r2SCAN meta-GGA gives interstitial Ni at the Si core of the vacancy-type Frank partial dislocation in silicon carbide (P6_3mc) (4H polytype, b = 1/4[0001], line direction ⟨11-20⟩, fault plane (0001), lowest-energy core found, one defect every 12.3 Å along the line) (remark: this method missed its lab check in Si; the clean core has a lower form, which was corrected for; the core shifts or is rebuilt, so it depends on the defects' spacing) a binding energy to the dislocation (positive if they attract, Fermi level 0.57 eV above the valence band) of 3.29 eV and a binding energy to the dislocation (positive if they attract, Fermi level 1.74 eV above the valence band) of 2.43 eV.